Calculations on the (100) surface of Nb4Mo (I4/m) (10.9 Å film) with HISS yield a computed band gap of 0.00 eV.
Calculations on Co substituting for Cu (site 2 of 5) in Ag4Cu5 (Cm) (1 in 20) with DFT-PBEsol yield a density of electronic states g(E) within roughly 0.4 eV on either side of the Fermi level of 0.368 states/eV per atom, a spin polarisation of the electronic states near the Fermi level of -17.96 %, a total magnetic moment per cell of 1.366 Bohr magnetons and a highest spin moment of any atom of 1.391 Bohr magnetons.
With DFT (r2SCAN), we obtain for the Zn_La⁰ defect in LaAg2Zn (R-3m) (32-atom cell, from the pure elements) an E_f of 1.94 eV.
With MS-PBEl, we obtain for YPt2Cu (I4/mmm) a density of electronic states g(E) within roughly 0.2 eV on either side of the Fermi level of 0.313 states/eV per atom and a mean carrier speed at the Fermi energy of 6.671 10⁵ m/s.
Calculations on the Sn_Ge⁰ defect in SnGe2SiO8 (Cmmm) (24-atom cell, from the pure elements) with DFT-PBEsol yield an E_f of 0.59 eV.
Calculations on a neutral Se vacancy (next to 3 Ge) in ScGeSbSe4 (R3m) (28-atom cell) with DFT (r2SCAN) yield a density of electronic states g(E) within roughly 0.4 eV on either side of the Fermi level of 0.353 states/eV per atom.
Calculations on La3Y2Sn3 (P63/mcm) with DFT (r2SCAN) yield an a of 9.312 angstrom and a c-axis lattice parameter of 6.830 angstrom.
Calculations on a (001) surface slab of RuNiSi (about 10 Å thick (on the ordered crystal's own axes)) with optB88-vdW yield a density of electronic states g(E) within roughly 0.2 eV on either side of the Fermi level of 0.938 states/eV per atom.
Calculations on the (010) surface of Ni2SeTe2 (P-1) (10.6 Å film) with HSEsol (remark: doubtful: it includes the strain energy of another functional's geometry) yield a specific surface energy of 0.74 J/m^2.
With HSE12s, we obtain for the Vac_Cu⁰ defect in Hf3AuCu2Zn3 (P31m) (27-atom cell) a density of electronic states g(E) within roughly 0.4 eV on either side of the Fermi level of 0.565 states/eV per atom.
Calculations on a neutral In vacancy in Zr6PtIn (Pm-3) (32-atom cell) with DFT-PBEsol yield a density of electronic states g(E) within roughly 0.4 eV on either side of the Fermi level of 1.131 states/eV per atom.
Calculations on Sb substituting for Pb (site 3 of 4) in Pb4SnSe2Te3 (Fmm2) (1 in 12) with hybrid DFT (HSE06) yield a computed E_LUMO − E_HOMO of 0.000 eV.